First-principles data

Crystal  Case  Method  Remark  Result
a-In2O3  O atom (bonded to 3 In at 2.02 to 2.05 Å), sample 2, generated by quenching, no defect introduced  r2SCAN with semicore states  such values missed their lab check; a learned potential made the glass  ¹⁷O NMR quadrupolar coupling parameter C_Q 5.49 MHz
AlN(10-10) with one NH2 adsorbed at each top-layer Al site and one H at each top-layer N site  adsorbed product of the step N-H* + AlEt3 → N-AlEt2* + C2H6, adsorbate coverage of 1.08 per nm²  r2SCAN on r2SCAN+rVV10 geometries  the product may have lower forms  ΔVL on adsorption with respect to the adsorbate-free substrate 0.29 eV
an O vacancy near the interface of SiO2 on the polar faces of 4H-SiC  0.9 Å into the amorphous SiO2 from interface 1, the Si face, (0001), of 4H-SiC against SiO2, total charge 0, reaction: Si-Si + H2 → Si-H + H-Si  r2SCAN+rVV10  one path at one site in one model; may include a change elsewhere in the stack; not checked against measurements  initial-state energy, EIS, with the lone neutral site and H2 in the gas phase as the energy zero 0.69 eV; energy of the transition state with respect to the neutral site plus free H2 2.16 eV; FS energy referenced to the separated reactants, neutral site and gas-phase H2 -0.12 eV
clean RuAl(110)  C atom (bonded to 3 H and C; 3.3 Å above the adsorbate-free surface's top heavy atom; one of 3 alike) of intact adsorbed Si(OEt)4, adsorbate coverage of 1.00 per nm²  r2SCAN ΔSCF on r2SCAN+rVV10 geometries  not checked against measurements; at best metastable, as a reacted form is lower  core-level C 1s binding-energy shift (relative to C bonded to 3 H and C in gaseous Si(OEt)4, after adding the adsorbate-free surface's work function) -0.87 eV; initial-state part of the C 1s shift (relative to C bonded to 3 H and C in gaseous Si(OEt)4, after adding the adsorbate-free surface's work function) 1.36 eV; final-state (screening) part of the C 1s shift (relative to C bonded to 3 H and C in gaseous Si(OEt)4, after adding the adsorbate-free surface's work function) -2.23 eV